Calculated properties

formula & symmetry & theory & incompressibility [GPa] \\
\hline
tetragonal CaAl2Po4 & I422 & PET-MAD-S 1.6 (machine-learned potential) & 25 \\
rhombohedral Zn3Hg4STe6 & R3m & PET-OMAD-S (machine-learned potential) & 45 \\
tetragonal Mo4Ir & I4/m & r²SCAN & 285 \\
tetragonal LiAgCrO4 & I-4 & GGA-PBEsol & 45 \\